Computed values

trigonal Ba2F6Ni (P-3m1, #164) | HSE06 hybrid DFT | single-crystal elastic constant C44 31.83 GPa | largest single-site spin moment (m_max) 1.790 μ_B | isotropic Poisson ratio (VRH) 0.306 | longitudinal sound velocity vl (polycrystalline) 4.542 km s⁻¹ | isotropic aggregate VS 2.400 km s⁻¹ | Debye temperature ΘD from the average sound velocity 327.4 K [measured: Ba2F6Ni (tetragonal, I4/mmm): ordered moment = 1.9 μB (for Ni, 4.2 K)]
trigonal Al3InN2P2 (P3m1, #156) | PET-MAD-S 1.6 (machine-learned potential) | single-crystal elastic constant C44 47.93 GPa | isotropic Poisson ratio (VRH) 0.293 | theoretical Vickers hardness (Hv, empirical model) 7.647 GPa | longitudinal sound velocity vl (polycrystalline) 6.814 km s⁻¹ | isotropic aggregate VS 3.689 km s⁻¹ | Debye temperature ΘD from the average sound velocity 487.0 K
KTaN2 (I-42d) | PET-MAD-S 1.6 (machine-learned potential) | single-crystal elastic constant C44 17.57 GPa | isotropic Poisson ratio (VRH) 0.320 | longitudinal sound velocity vl (polycrystalline) 3.841 km s⁻¹ | isotropic aggregate VS 1.975 km s⁻¹ | Debye temperature ΘD from the average sound velocity 249.1 K
tetragonal CaIr2ScTa (I-4m2, #119) | PET-MAD-S 1.6 (machine-learned potential) | single-crystal elastic constant C44 17.46 GPa | isotropic Poisson ratio (VRH) 0.376 | longitudinal sound velocity vl (polycrystalline) 3.925 km s⁻¹ | isotropic aggregate VS 1.749 km s⁻¹ | Debye temperature ΘD from the average sound velocity 213.1 K
Ga4B2As3Sb3 (P3m1) | MACE-MPA-0 (machine-learned potential) | single-crystal elastic constant C44 25.02 GPa | isotropic Poisson ratio (VRH) 0.329 | theoretical Vickers hardness (Hv, empirical model) 3.507 GPa
tetragonal CoFeMnNi (I-4m2, #119) | MACE-MPA-0 (machine-learned potential) | single-crystal elastic constant C44 124.4 GPa | isotropic Poisson ratio (VRH) 0.253 [measured: CoFeMnNi (Fm-3m): Poisson's ratio = 0.22 (polycrystal)]
tetragonal Mn4Ni5Pt4 (I4/m, #87) | PET-OMat-S (machine-learned potential) (remark: not the ground state) | single-crystal elastic constant C44 102.7 GPa | max. Γ phonon freq. (computed cell) 256.1 cm⁻¹ | isotropic Poisson ratio (VRH) 0.304 | longitudinal sound velocity vl (polycrystalline) 4.478 km s⁻¹ | isotropic aggregate VS 2.375 km s⁻¹ | Debye temperature ΘD from the average sound velocity 334.5 K
rhombohedral HfN2Zn (R-3m, #166) | GGA-PBEsol | single-crystal elastic constant C44 -4.26 GPa
rhombohedral InLaPdPt (R3m, #160) | PET-OMat-S (machine-learned potential) | single-crystal elastic constant C44 26.58 GPa | isotropic Poisson ratio (VRH) 0.340 | longitudinal sound velocity vl (polycrystalline) 3.490 km s⁻¹ | isotropic aggregate VS 1.718 km s⁻¹ | Debye temperature ΘD from the average sound velocity 203.3 K
Ag6Cu (R-3) | PET-OMAD-S (machine-learned potential) | single-crystal elastic constant C44 30.93 GPa | isotropic Poisson ratio (VRH) 0.360 | longitudinal sound velocity vl (polycrystalline) 3.936 km s⁻¹ | isotropic aggregate VS 1.840 km s⁻¹ | Debye temperature ΘD from the average sound velocity 245.2 K
hexagonal Cu2In3Mg3Rh (P-62m, #189) | MACE-MPA-0 (machine-learned potential) | single-crystal elastic constant C44 19.93 GPa | isotropic Poisson ratio (VRH) 0.324 | longitudinal sound velocity vl (polycrystalline) 3.804 km s⁻¹ | isotropic aggregate VS 1.939 km s⁻¹ | Debye temperature ΘD from the average sound velocity 244.2 K
hexagonal SSc16Se (P-62m, #189) | PET-MAD-S 1.6 (machine-learned potential) | single-crystal elastic constant C44 53.12 GPa | max. Γ phonon freq. (computed cell) 272.4 cm⁻¹ | ΔE_mix vs. P-62m Sc8Se and P-62m Sc8S 2.057 meV atom⁻¹ | isotropic Poisson ratio (VRH) 0.212 | longitudinal sound velocity vl (polycrystalline) 5.943 km s⁻¹ | isotropic aggregate VS 3.591 km s⁻¹
hexagonal CmCl3 (P6_3/m, #176) | r2SCAN meta-GGA | single-crystal elastic constant C44 32.91 GPa | largest single-site spin moment (m_max) 6.535 μ_B | isotropic Poisson ratio (VRH) 0.282 | longitudinal sound velocity vl (polycrystalline) 3.425 km s⁻¹ | isotropic aggregate VS 1.888 km s⁻¹ | Debye temperature ΘD from the average sound velocity 214.3 K
Sr3PtGa3Ge2 (P-62m) | MACE-MPA-0 (machine-learned potential) | single-crystal elastic constant C44 36.96 GPa | isotropic Poisson ratio (VRH) 0.303 | longitudinal sound velocity vl (polycrystalline) 3.504 km s⁻¹ | isotropic aggregate VS 1.862 km s⁻¹ | Debye temperature ΘD from the average sound velocity 215.7 K
rhombohedral Gd7I12Ru (R-3, #148) | SevenNet-l3i5+D3(BJ) (machine-learned potential) | single-crystal elastic constant C44 8.61 GPa | isotropic Poisson ratio (VRH) 0.330
rhombohedral CuNi2Ru (R3m, #160) | PET-OMat-S (machine-learned potential) | single-crystal elastic constant C44 78.32 GPa | isotropic Poisson ratio (VRH) 0.306 | longitudinal sound velocity vl (polycrystalline) 5.733 km s⁻¹ | isotropic aggregate VS 3.028 km s⁻¹ | Debye temperature ΘD from the average sound velocity 440.5 K